DFT results

compound; system; method; Si-As Wiberg bond order (bond to the leaving group); intrinsic atomic orbital charge on the central Si [e]; intrinsic atomic orbital charge on the leaving As [e]; Si-F Wiberg bond order (forming bond)
the first transition state in the aqueous cleavage of the Si-As bond of SiH2(OH)-AsH2 (a cluster model of arsenic-doped silicon) by HF2⁻; "3 further explicit waters, etchant at 1 mol/L, associative path; at this point: Si-F forms"; ωB97M-V/SMD//B3LYP-D4; 0.93; 0.99; -0.13; 0.20